Compound, Case, Method, Remark, Quadrupole coupling C_Q of ¹⁷O [MHz], Field-gradient asymmetry η
amorphous-phase InGaZnO4, "O atom (neighbours Ga at 1.82 Å (which has 4 O), Zn at 1.97 Å (3 O), In at 2.09 Å (5 O); 2.41 Å from the defect) at an O vacancy (charge 0; the missing O was bonded to 1 In, 1 Ga and 1 Zn; nearest metals Zn at 1.7 Å, Ga at 1.7 Å, In at 2.5 Å, Ga at 2.6 Å and In at 2.9 Å)", HSE06 on r2SCAN geometries, such values missed their lab check; a learned potential made the glass; includes a lasting rearrangement of the glass, 5.64, 0.35